Calculated properties

AlBi2ScO6(010) (P2_1/c), thickness t = 5.6 Å by HISS -> calculated smallest direct gap 4.120 eV
AuCaSb(11-20) (P6_3mc), thickness t = 7.0 Å by HSE06 -> calculated smallest direct gap 0.556 eV
ZnSrAsF, thin film exposing the (100) face, t ≈ 8 Å, outermost As atoms replaced with Sb by PBEsol -> calculated smallest direct gap 0.539 eV
SnGe4Se2Te3 (R3m), (11-20) surface, 4.1 Å film by HSE12 -> calculated smallest direct gap 1.517 eV